Mg2Zr2Zn (space group I4/mmm) by r2SCAN meta-GGA -> field gradient Vzz (Mg) 0.15 ×10²¹ V/m², field gradient's asymmetry (Mg) 0.00, quadrupole coupling size (Mg) 0.719 MHz, highest NQR line (Mg) 0.216 MHz, field gradient Vzz (Zr) 2.26 ×10²¹ V/m², field gradient's asymmetry (Zr) 0.00